Simulation summary

1. amorphous InGaZnO4 (cooled at 3 K/ps), O atom (bonded to 1 Ga and 2 Zn; 3.94 Å from the defect) at interstitial H (charge -1; as a hydroxyl; nearest metals Zn at 2.5 Å, Ga at 2.7 Å, Ga at 2.8 Å, Zn at 2.8 Å and In at 2.9 Å): r2SCAN (remark: not checked against measurements; a learned potential made the glass; metals trap two of the electrons, and in HSE06 such forms are almost never as stable as charge +1; without the cell's charged background, about 0.2 eV higher per unit of positive charge; with the core hole its sign may differ) initial-state ΔBE(O 1s) vs. the O mean in the defect-free film -0.63 eV, defect-induced initial-state shift in the O 1s binding energy of the same atom 0.10 eV
2. amorphous indium gallium zinc oxide with an atomic ratio of In:Ga:Zn = 2:2:1, O atom (neighbours In at 2.09 Å (which has 5 O), In at 2.11 Å (5 O), Ga at 2.14 Å (5 O), In at 2.19 Å (6 O); 3.52 Å from the defect) at interstitial H (charge -1; as H on metal; nearest metals In at 1.9 Å, In at 2.0 Å, Zn at 2.5 Å, Ga at 2.7 Å and Zn at 3.1 Å): r2SCAN (remark: not checked against measurements; a learned potential made the glass; usually not the lowest form at this charge; includes a lasting rearrangement of the glass; without the cell's charged background, about 0.2 eV higher per unit of positive charge; with the core hole its sign may differ) initial-state ΔBE(O 1s) vs. the O mean in the defect-free film 0.19 eV, defect-induced initial-state shift in the O 1s binding energy of the same atom 0.56 eV
3. amorphous indium gallium zinc oxide with an atomic ratio of In:Ga:Zn = 1:3:2, O atom (bonded to 2 In and 2 Ga; 2.73 Å from the defect) at interstitial H (charge +1; as a hydroxyl; nearest metals Ga at 2.4 Å, Zn at 2.6 Å, In at 2.6 Å, Ga at 2.7 Å and Zn at 2.9 Å): r2SCAN (remark: not checked against measurements; a learned potential made the glass; without the cell's charged background, about 0.2 eV higher per unit of positive charge; with the core hole its sign may differ) initial-state ΔBE(O 1s) vs. the O mean in the defect-free film 0.44 eV, defect-induced initial-state shift in the O 1s binding energy of the same atom 0.02 eV
4. amorphous In-Ga-Zn oxide (In:Ga:Zn = 1:3:6), O atom (bonded to 3 Zn; 3.59 Å from the defect) at an O vacancy holding one H (charge +1; as H on metal; the missing O was bonded to 2 Ga and 1 Zn; nearest metals Ga at 1.8 Å, Zn at 2.3 Å, Ga at 2.3 Å, Zn at 3.1 Å and Ga at 3.1 Å): r2SCAN (remark: not checked against measurements; a learned potential made the glass; without the cell's charged background, about 0.2 eV higher per unit of positive charge; with the core hole its sign may differ) initial-state ΔBE(O 1s) vs. the O mean in the defect-free film -0.25 eV, defect-induced initial-state shift in the O 1s binding energy of the same atom 0.04 eV
5. amorphous Al<sub>2</sub>O<sub>3</sub> film on amorphous InGaZnO<sub>4</sub>, model's only O atom bonded to three Al and one Zn in the amorphous Al2O3 in a stack: PBEsol on HSE06 geometries (remark: atoms' shifts narrowly missed their lab check; one small model of the interface; the band offset between the layers probably has the wrong sign) O 1s ΔBE (initial state) vs. the a-InGaZnO<sub>4</sub> interior average -0.60 eV
6. amorphous In-Ga-Zn oxide (In:Ga:Zn = 10:1:1), O atom (bonded to 2 In, 1 Ga and 1 Zn; 2.92 Å from the defect) at an O vacancy holding one H (charge -1; as H on metal; the missing O was bonded to 3 In; nearest metals Ga at 1.6 Å, In at 2.1 Å, In at 2.1 Å, In at 2.2 Å and In at 3.9 Å): r2SCAN (remark: not checked against measurements; a learned potential made the glass; it may ionize in a larger cell; metals trap two of the electrons, and in HSE06 such forms are almost never as stable as charge +1; without the cell's charged background, about 0.2 eV higher per unit of positive charge; with the core hole its sign may differ) initial-state ΔBE(O 1s) vs. the O mean in the defect-free film -0.14 eV, defect-induced initial-state shift in the O 1s binding energy of the same atom 0.09 eV
7. amorphous indium gallium zinc oxide with an atomic ratio of In:Ga:Zn = 1:4:1, O atom (bonded to 3 Ga; 2.85 Å from the defect) at an O vacancy (charge +2; the missing O was bonded to 3 Ga; nearest metals Ga at 2.0 Å, Ga at 2.1 Å, Ga at 2.2 Å, Ga at 2.9 Å and Ga at 3.5 Å): r2SCAN (remark: not checked against measurements; a learned potential made the glass; includes a lasting rearrangement of the glass; without the cell's charged background, about 0.2 eV higher per unit of positive charge; with the core hole its sign may differ) initial-state ΔBE(O 1s) vs. the O mean in the defect-free film 0.40 eV, defect-induced initial-state shift in the O 1s binding energy of the same atom 0.34 eV
8. amorphous indium gallium zinc oxide with an atomic ratio of In:Ga:Zn = 2:1:2, O atom (bonded to 2 In, 1 Ga and 1 Zn; 3.47 Å from the defect) at interstitial H (charge -1; as a hydroxyl; nearest metals Ga at 2.3 Å, In at 2.4 Å, In at 2.6 Å, Zn at 2.7 Å and In at 2.9 Å): r2SCAN (remark: not checked against measurements; a learned potential made the glass; metals trap two of the electrons, and in HSE06 such forms are almost never as stable as charge +1; without the cell's charged background, about 0.2 eV higher per unit of positive charge; with the core hole its sign may differ) initial-state ΔBE(O 1s) vs. the O mean in the defect-free film -0.26 eV, defect-induced initial-state shift in the O 1s binding energy of the same atom 0.05 eV